Calculated properties

compound & space group & method & result & lab value \\
\hline
cubic mercury chromite & Fd-3m & DFT (r2SCAN) & density 7.47 g/cm³; energy above competing phases 46 meV/atom; cohesive energy 4.52 eV/atom & density 7540 kg/m³ (cubic F) \\
hexagonal Li3Ca4Mg5 & P-6m2 & DFT (r2SCAN) & density 1.48 g/cm³; energy above competing phases -1 meV/atom; cohesive energy 1.90 eV/atom; states at Fermi level 0.67 per eV per atom & - \\
monoclinic Ba2Cu3O4Br2 & C2/m & r2SCAN+rVV10 & density 4.70 g/cm³; energy above competing phases 41 meV/atom; cohesive energy 4.49 eV/atom & - \\
MgBe3SiC3 & P21/m & DFT (r2SCAN) & density 2.83 g/cm³; energy above competing phases 44 meV/atom; cohesive energy 5.27 eV/atom & - \\
orthorhombic MgBe2O3 & Pbcn & DFT (r2SCAN) & density 3.06 g/cm³; energy above competing phases 65 meV/atom; cohesive energy 5.88 eV/atom & - \\
Sr2FeWO6 & I4 & r2SCAN+U & density 6.74 g/cm³; energy above competing phases 44 meV/atom & - \\
monoclinic Tb4MnNi3Si4 & Pm & DFT (r2SCAN) & density 7.73 g/cm³; energy above competing phases 15 meV/atom; states at Fermi level 0.42 per eV per atom & - \\
BaZnO2 & P63/mmc & DFT (r2SCAN) & density 4.53 g/cm³; energy above competing phases 201 meV/atom; cohesive energy 4.34 eV/atom & - \\
rhombohedral Pb2BiSbO6 & R-3 & DFT (r2SCAN) & density 9.22 g/cm³; energy above competing phases 56 meV/atom; cohesive energy 4.11 eV/atom & - \\
triclinic MnVI5 & P-1 & r2SCAN+U+rVV10 & density 5.05 g/cm³; energy above competing phases 14 meV/atom & - \\
monoclinic NbSeCl3 & P2/c & r2SCAN+D4 & density 3.63 g/cm³; energy above competing phases -7 meV/atom & - \\
tetragonal Ba2SnTcO6 & P4/mmm & DFT (r2SCAN) & density 7.15 g/cm³; energy above competing phases 16 meV/atom; cohesive energy 5.49 eV/atom & - \\
GdCo3B2 & P6/mmm & DFT (r2SCAN) & density 9.09 g/cm³; cohesive energy 5.46 eV/atom & - \\
defect chalcopyrite CdAl2Se4 & I-4 & DFT (r2SCAN) & density 4.39 g/cm³; energy above competing phases -24 meV/atom; cohesive energy 3.60 eV/atom & density 4.54 g/cm³ (tetragonal, chalcopyrite type, calculated from X-ray cell) \\
Pd3AuCd4 & P4/mmm & DFT (r2SCAN) & density 11.52 g/cm³; energy above competing phases 3 meV/atom; cohesive energy 2.90 eV/atom; states at Fermi level 0.32 per eV per atom & - \\
monoclinic Cu2Si4O9 & C2 & DFT (r2SCAN) & density 2.74 g/cm³; energy above competing phases 63 meV/atom; cohesive energy 5.92 eV/atom & - \\